Simulation summary

With r2SCAN-D4//ωB97X-D3(BJ), we obtain for the gas-phase dissociative ionization e⁻ + GaCpCl2 → GaCpCl + Cl⁺ + 2 e⁻ (remark: not checked against measurements) a thermochemical threshold at 0 K of 17.16 eV.
With r2SCAN-D4//ωB97X-D3(BJ), we obtain for the electron-induced heterolytic cleavage SnCl4(OH2) → SnCl3(OH2)⁺ + Cl⁻ in the gas phase (remark: not checked against measurements) a thermochemical threshold at 0 K of 7.29 eV.